Computed values

Within r2SCAN, the (114) surface of WP (I41md) is found to have a surface energy of 1.9 J/m². A (112)-oriented surface of Mg12La (I4/mmm) was studied in r2SCAN, where its surface energy equals 0.8 J/m². Within r2SCAN, the (001) surface of MgGaAlO4 (P4122) is found to have a surface energy of 1.5 J/m². Within r2SCAN, a (40-3)-oriented surface of Zr2Sc2YN5 (C2/m) is found to have a surface energy of 1.4 J/m². A (001)-oriented surface of Nb9Zr (P4/m) was studied in r2SCAN, where its surface energy equals 2.3 J/m². A (100)-oriented surface of ordered Mg0.25Cd0.75Sb2 (C222) was studied in r²SCAN+rVV10 (remark: may be polar), where its surface energy equals 0.6 J/m². Within r2SCAN, the (100) surface of Fe4N (I4/mmm) is found to have a surface energy of 1.8 J/m². Within r2SCAN, a (001)-oriented surface of Sn2Rb2O3 (P4_2/nnm) is found to have a surface energy of 0.5 J/m². Within r2SCAN, a (331)-oriented surface of Ni6CoFe (Fm-3m) is found to have a surface energy of 2.5 J/m². Within r²SCAN+U, a (110)-oriented surface of Cd3Ge3Mo2O12 (Ia-3d) is found to have a surface energy of 1.2 J/m². A (0001)-oriented surface of Ca2BN2Cl (R-3m) (another termination) was studied in r2SCAN (remark: may be polar), where its surface energy equals 1.7 J/m². Within r²SCAN+rVV10, the (021) surface of CsLaCuTe3 (Cmcm) (remark: perhaps lowered by a distortion) is found to have a surface energy of 0.3 J/m². Within r²SCAN+U, a (010)-oriented surface of perovskite MnCaO3 (Pnma) (remark: may be polar) is found to have a surface energy of 1.4 J/m². A (211)-oriented surface of chalcopyrite ZnGeAs2 was studied in r²SCAN+rVV10, where its surface energy equals 0.9 J/m². A (001)-oriented surface of MoNbSi4P8 (Pm) was studied in r²SCAN+D4, where its surface energy equals 0.1 J/m². Within r2SCAN, a (10-14)-oriented surface of Sn2CdGeSe4 (R3m) is found to have a surface energy of 0.2 J/m².